Formula, Symmetry, Method, Theoretical band gap [eV]
rhombohedral NbReO6, R3, hybrid DFT (HSE06), 3.21
hexagonal SrZrN2, P63/mmc, hybrid DFT (HSE06), 1.41
TlAgCdSe2, P3m1, an optimally tuned hybrid with spin-orbit coupling, 0.94
rhombohedral Cd3TeO6 (tricadmium tellurate), R3, hybrid DFT (HSE06), 2.34
monoclinic Y2Ti3O9, Cc, hybrid DFT (HSE06), 3.91
orthorhombic ZrP2 (zirconium diphosphide), Pnma, DFT (r2SCAN), 0.00
double perovskite barium indium niobate, -, evGW0, 5.76
tetragonal Li2MgIn4, P4/mmm, DFT (r2SCAN), 0.00
tetragonal Pb2PaO4Cl, P4/mmm, DFT (r2SCAN), 2.44
hexagonal RaLaAgCl6, P-6, hybrid DFT (HSE06), 5.26
orthorhombic Sr2Sn, Pnma, hybrid DFT (HSE06), 0.53
dibasic lead sulfate (Pb3O2(SO4)), P21/m, hybrid DFT (HSE06), 3.88